{"formula": "Al2AsSb", "sg": "I-42d", "case": "substitutional lead on the aluminum site, 1 out of 20", "xc": "LAK", "remark": "doubtful: it includes the strain energy of another functional's geometry", "energy of substitution [eV]": 1.7}